We ran transition-state theory on optB88-vdW//r2SCAN+rVV10 (no better than guessing on published processes) on the initial uptake of BCl3 with no inhibitor on bare Si0.5Ge0.5(100), with buckled dimers (p(2×2)) versus amorphous SiO2 with 4.1 OH per nm² (precursor pressure of 10 Pa) (remark: r2SCAN+rVV10 missed its lab check on sticking probabilities; first steps on ideal surfaces, not a film's selectivity; one patch of a glass that a learned potential made; the limits are for a further step that takes 1 s or no time; the slab has a lower form; this approach missed its lab check on selectivity; uptake on bare SiGe may be too high) and found that its lower limit of the log10 uptake rate ratio (bare SiGe to SiO2) at 400 °C is -2.9, its lower limit of the log10 uptake rate ratio (bare SiGe to SiO2) at 500 °C is -4.0, its lower limit of the log10 uptake rate ratio (bare SiGe to SiO2) at 600 °C is -4.9, its upper limit of log10 uptake-rate selectivity for bare SiGe over SiO2 at 400 °C is 0.8, its upper limit of log10 uptake-rate selectivity for bare SiGe over SiO2 at 500 °C is 1.2 and its upper limit of log10 uptake-rate selectivity for bare SiGe over SiO2 at 600 °C is 1.5.